Computed values

- O-vacancy–N complex near the interface of non-crystalline Al₂O₃ on ZnO(112̄0), 0.5 Å into the a-Al₂O₃ from interface 1: HSE06 (remark: one site in one model; a metastable level; the defect moves or rebonds away from this site; includes a wider rearrangement of the stack; this method missed its lab check) E_t − E_v (+5/+4), ZnO 1.01 eV